{"formula": "bare Ru(0001) slab", "case": "bis(ethylcyclopentadienyl)ruthenium adsorbed on a full inhibitor layer of butanal (bound by butanal → C4H7O* + ½ H2; 3.8 per nm²), less one molecule per cell,, in-plane cell area 1.57 nm²", "xc": "r²SCAN+rVV10", "remark": "not checked against measurements; the inhibitors move aside, over an unknown barrier", "adsorption energy of the intact molecule, negative when bound [eV]": -0.95}
{"formula": "a-SiO₂ (4.1 OH/nm²)", "case": "tetrakis(dimethylamido)molybdenum adsorbed on a full inhibitor layer of acetic acid (bound by AcOH + OH* → C2H3O2* + H2O; 3.4 per nm²), in-plane cell area 1.45 nm²", "xc": "optB88-vdW//r²SCAN+rVV10", "remark": "not checked against measurements; one patch of a glass that a learned potential made; the slab has a lower form", "adsorption energy of the intact molecule, negative when bound [eV]": -1.01}
{"formula": "a-Al₂O₃ (7.2 OH/nm²)", "case": "MoO2Cl2 adsorbed on a full inhibitor layer of benzotriazole (bound by benzotriazole + OH* → C6H4N3* + H2O; 3.6 per nm²), less one molecule per cell,, in-plane cell area 1.11 nm²", "xc": "r²SCAN+rVV10", "remark": "not checked against measurements; includes a rearrangement of the surface; one patch of a glass that a learned potential made; the slab has a lower form", "adsorption energy of the intact molecule, negative when bound [eV]": -1.33}
{"formula": "bare W(110) slab", "case": "bis(cyclopentadienyl)dimethylhafnium adsorbed on a full inhibitor layer of butanal (bound by butanal → C4H7O* + ½ H2; 4.0 per nm²), in-plane cell area 1.48 nm²", "xc": "rev-vdW-DF2//r²SCAN+rVV10", "remark": "not checked against measurements", "adsorption energy of the intact molecule, negative when bound [eV]": -0.43}
{"formula": "amorphous Si₃N₄ with surface densities of 4.3 NH₂ and 4.3 NH per nm²", "case": "tris(acetylacetonato)ruthenium adsorbed on a full inhibitor layer of acetic acid (bound by AcOH + NH2* → C2H3O2* + NH3; 4.3 per nm²), in-plane cell area 1.16 nm²", "xc": "rev-vdW-DF2//r²SCAN+rVV10", "remark": "not checked against measurements; crowded by its periodic images; one patch of a glass that a learned potential made; the slab has a lower form", "adsorption energy of the intact molecule, negative when bound [eV]": -0.88}
{"formula": "clean TiN(100)", "case": "RuO4 adsorbed, in-plane cell area 1.16 nm²", "xc": "r²SCAN+rVV10", "remark": "not checked against measurements; the adsorbed molecule has a nearly broken bond", "adsorption energy of the intact molecule, negative when bound [eV]": -8.75}
{"formula": "a-HfO₂ (6.7 OH/nm²)", "case": "tetrakis(dimethylamido)hafnium adsorbed on a full inhibitor layer of methanethiol (bound by MeSH + OH* → CH3S* + H2O; 3.3 per nm²), in-plane cell area 1.19 nm²", "xc": "HSE06-D3(BJ)//r²SCAN+rVV10", "remark": "not checked against measurements; one patch of a glass that a learned potential made", "adsorption energy of the intact molecule, negative when bound [eV]": -1.29}